Computed values

formula	space group	system	method	remark	result
tetragonal SnO	-	Ti_i, chemical potentials referenced to the elemental phases	hybrid DFT (HSE06)	an unsure finite-size correction; a lower state may be missing; a hybrid suits this metal reservoir poorly; not checked against measurements	defect formation enthalpy with the Fermi energy at midgap 0.15 eV; formation energy at the VBM for charge state +2 -0.18 eV; formation energy at the VBM for charge state +1 0.05 eV
luzonite Ga0.75Al0.25As	-	Y_Al, atomically ordered alloy, each species in equilibrium with its pure elemental phase	r²SCAN with HSE06 band edges	not checked against measurements	defect formation enthalpy with the Fermi energy at midgap -0.03 eV; thermodynamically stable charge state at EF = E_VBM + Eg/2 0.00 e
ordered Mg0.75Cd0.25Te	P-43m, No. 215	Co_Cd, atomically ordered alloy, each species in equilibrium with its pure elemental phase	rev-vdW-DF2 with HSE06 band edges	not checked against measurements	defect formation enthalpy with the Fermi energy at midgap 1.75 eV; thermodynamically stable charge state at EF = E_VBM + Eg/2 0.00 e
cubic CeO2	-	Cu atom occupying a Ce lattice site, with the pure elements as reservoirs	rev-vdW-DF2 with HSE06 band edges	not checked against measurements	defect formation enthalpy with the Fermi energy at midgap 10.93 eV; thermodynamically stable charge state at EF = E_VBM + Eg/2 -1 e
Aurivillius-phase Ta2Bi2SrO9	Cmc21, No. 36	Ga_Ta, chemical potentials referenced to the elemental phases	hybrid DFT (HSE06)	a hybrid suits this metal reservoir poorly; not checked against measurements	defect formation enthalpy with the Fermi energy at midgap 6.14 eV; thermodynamically stable charge state at EF = E_VBM + Eg/2 -2 e; formation energy at the VBM for charge state +2 6.14 eV; formation energy at the VBM for charge state +1 6.75 eV; formation energy at the VBM for charge state 0 7.79 eV; formation energy at the VBM for charge state -2 9.89 eV
B3 AlP	-	Cd_Al, chemical potentials referenced to the elemental phases	rev-vdW-DF2 with HSE06 band edges	not checked against measurements	defect formation enthalpy with the Fermi energy at midgap 1.90 eV; thermodynamically stable charge state at EF = E_VBM + Eg/2 -1 e
tellurantimony (Sb2Te3)	-	Pt_Sb, chemical potentials referenced to the elemental phases	hybrid DFT (HSE06)	an unsure finite-size correction; a lower state may be missing; a hybrid suits this metal reservoir poorly; not checked against measurements	defect formation enthalpy with the Fermi energy at midgap -0.23 eV; thermodynamically stable charge state at EF = E_VBM + Eg/2 -1 e; formation energy at the VBM for charge state -1 0.01 eV
InAl3As4	P-43m	K on Al's site, an ordered alloy, with the pure elements as reservoirs	hybrid DFT (HSE06)	not checked against measurements	defect formation enthalpy with the Fermi energy at midgap 3.44 eV; thermodynamically stable charge state at EF = E_VBM + Eg/2 -2 e; formation energy at the VBM for charge state +1 3.47 eV; formation energy at the VBM for charge state 0 3.77 eV; formation energy at the VBM for charge state -1 4.52 eV; formation energy at the VBM for charge state -2 5.59 eV
ordered AlSb0.125As0.875	F-43m, No. 216	Co_Al, ordered alloy, 16e site, 3As+1Sb neighbours, mean bond 2.49 Å, μi set to the pure elemental phases	hybrid DFT (HSE06)	a hybrid suits this metal reservoir poorly; not checked against measurements	defect formation enthalpy with the Fermi energy at midgap 1.14 eV; thermodynamically stable charge state at EF = E_VBM + Eg/2 -1 e; formation energy at the VBM for charge state 0 1.48 eV; formation energy at the VBM for charge state -1 1.97 eV
Al4Sb3As	P-43m	Si on Sb's site, an ordered alloy, with the pure elements as reservoirs	hybrid DFT (HSE06)	not checked against measurements	defect formation enthalpy with the Fermi energy at midgap 1.01 eV; thermodynamically stable charge state at EF = E_VBM + Eg/2 -1 e; formation energy at the VBM for charge state 0 1.54 eV; formation energy at the VBM for charge state -1 1.72 eV
ordered Mg0.5Zn0.5Se	P-4m2, No. 115	Cu_Zn, atomically ordered alloy, each species in equilibrium with its pure elemental phase	rev-vdW-DF2 with HSE06 band edges	not checked against measurements	defect formation enthalpy with the Fermi energy at midgap 1.57 eV; thermodynamically stable charge state at EF = E_VBM + Eg/2 -1 e
CuAu-ordered Ga0.5Al0.5As	P-4m2, No. 115	Co_Ga, atomically ordered alloy, each species in equilibrium with its pure elemental phase	hybrid DFT (HSE06)	a hybrid suits this metal reservoir poorly; not checked against measurements	defect formation enthalpy with the Fermi energy at midgap 0.65 eV; thermodynamically stable charge state at EF = E_VBM + Eg/2 -1 e; formation energy at the VBM for charge state 0 1.37 eV; formation energy at the VBM for charge state -1 1.57 eV
rhombohedral AlLaO3	R-3c, No. 167	Sr_La, chemical potentials referenced to the elemental phases	hybrid DFT (HSE06)	a lower state may be missing; a hybrid suits this metal reservoir poorly; not checked against measurements	defect formation enthalpy with the Fermi energy at midgap 1.97 eV; thermodynamically stable charge state at EF = E_VBM + Eg/2 -1 e; formation energy at the VBM for charge state -1 4.71 eV
galena (PbS)	Fm-3m	interstitial Pd, with the pure elements as reservoirs	hybrid DFT (HSE06)	a lower state may be missing; a hybrid suits this metal reservoir poorly; not checked against measurements	defect formation enthalpy with the Fermi energy at midgap 0.69 eV; thermodynamically stable charge state at EF = E_VBM + Eg/2 0.00 e; formation energy at the VBM for charge state 0 0.69 eV
cubic La2O3	Ia-3	interstitial Si, with the pure elements as reservoirs	hybrid DFT (HSE06)	a lower state may be missing; not checked against measurements	defect formation enthalpy with the Fermi energy at midgap -2.24 eV; thermodynamically stable charge state at EF = E_VBM + Eg/2 4 e; formation energy at the VBM for charge state +4 -12.13 eV
ordered Ga0.875Al0.125As	F-43m, No. 216	Zn_i, atomically ordered alloy, each species in equilibrium with its pure elemental phase	rev-vdW-DF2 with HSE06 band edges	a lower state may be missing; not checked against measurements	defect formation enthalpy with the Fermi energy at midgap 2.32 eV; thermodynamically stable charge state at EF = E_VBM + Eg/2 2 e